{"formula": "ZnLiRbO2", "sg": "No. 119", "xc": "TASK", "theoretical minimum vertical band gap [eV]": 4.175}
{"formula": "davemaoite (CaSiO3)", "sg": "No. 221", "case": "+4.5% biaxial strain in the (110) plane, other dimensions held", "xc": "r²SCAN", "theoretical minimum vertical band gap [eV]": 4.277}